Computed values

At the DFT-HSE06 level, a (101) slab of Hf5AlPb2 (t ≈ 7 Å, outermost Pb atoms replaced with Ge) shows a work function of 3.6 eV.
According to AM05, a (110) film of CaYS2 (about 11 Å thick ({100} on the underlying cubic axes)) (remark: doubtful) has a work function of 1.9 eV.
At the DFT-PBEsol level, a (100)-oriented surface of Rh2InSn (No. 139) (slab thickness = 4.4 Å) shows a work function of 4.6 eV.
At the rev-vdW-DF2 level, a (010)-oriented surface of HfPt3Pd4 (No. 71) (slab thickness = 4.0 Å) shows a work function of 5.2 eV.
According to DFT-HSE06, a (10-10) film of BaCa3Pd (about 14 Å thick (on the ordered crystal's own axes)) has a work function of 2.5 eV.
At the DFT-r2SCAN level, a (110)-oriented surface of CaMgAuIn (No. 36) (slab thickness = 8.2 Å) shows a work function of 4.0 eV.
At the DFT-PBEsol level, a (100)-oriented surface of NaNpCO5 (No. 31) (slab thickness = 12.2 Å) (remark: doubtful) shows a work function of 3.3 eV.
At the DFT-r2SCAN level, a (101) slab of WSi (t ≈ 11 Å, outermost Si atoms replaced with Al) shows a work function of 4.6 eV.
At the HISS level, a (100)-oriented surface of SrAu2ZnSn (No. 119) (slab thickness = 4.4 Å) shows a work function of 3.7 eV.
At the vdW-DF level, the (100) surface of IrPt (P4/nmm) (9.6 Å film) shows a work function of 5.0 eV.
According to DFT-r2SCAN, a (001) slab of ZrTa8Nb2 (around 7 Å in thickness, indices relative to the ordered structure's axes, outermost Ta exchanged for V) has a work function of 3.8 eV.
At the DFT-PBEsol level, a (10-10)-oriented surface of ZrPd2Sb (No. 194) (slab thickness = 3.8 Å) shows a work function of 4.0 eV.
At the optB88-vdW level, the (110) surface of RuPdP (F-43m) (3.9 Å film) shows a work function of 5.0 eV.
At the DFT-r2SCAN level, a (110)-oriented surface of IrBiP (No. 14) (slab thickness = 8.6 Å) shows a work function of 4.2 eV.
At the BLYP level, the (100) surface of IrPd2Zn5 (I4/mmm) (3.9 Å film) shows a work function of 3.6 eV.
According to DFT-PBEsol, a (11-20)-oriented surface of MoNi2Si3 (No. 160) (slab thickness = 7.5 Å) has a work function of 4.7 eV.
At the DFT-PBEsol level, a (11-20)-oriented surface of SrAu2AgZn2 (No. 164) (slab thickness = 6.7 Å) shows a work function of 3.8 eV.
At the DFT-r2SCAN level, a (101)-oriented surface of V3B2 (No. 127) (slab thickness = 9.2 Å) shows a work function of 3.9 eV.
At the DFT-PBEsol level, a (100)-oriented surface of NbIr2Cu (No. 139) (slab thickness = 7.9 Å) shows a work function of 4.7 eV.
According to DFT (LDA), a (110)-oriented surface of Ti5Rh4Pd (No. 123) (slab thickness = 8.2 Å) has a work function of 4.0 eV.
According to DFT-r2SCAN, a (001) slab of Mg2YNi (around 12 Å in thickness, indices relative to the ordered structure's axes, outermost Mg exchanged for Zn) has a work function of 4.1 eV.
At the DFT-r2SCAN level, a (001)-oriented surface of WPt3 (No. 59) (slab thickness = 9.7 Å) shows a work function of 5.3 eV.
At the DFT-HSE06 level, a (10-10)-oriented surface of SrPd2Al (No. 166) (slab thickness = 10.0 Å) shows a work function of 3.3 eV.
At the DFT-PBEsol level, a (11-20)-oriented surface of Sc4Zn3Al (No. 166) (slab thickness = 4.7 Å) shows a work function of 3.6 eV.